Computed values

Q: What does HSEsol give for ordered AgTe0.5SeS0.5 (space group #9)?
A: The calculated least direct gap is 1.77 eV, the calculated band gap with spin-orbit coupling is 1.65 eV, the density is 6.03 g/cm³ and the energy above competing phases is -3 meV/atom.

Task: estimate the r2SCAN+rVV10 result for Sc2SnF8 (scandium tin fluoride) (space group #65).
Answer: net moment 0.00 μB/atom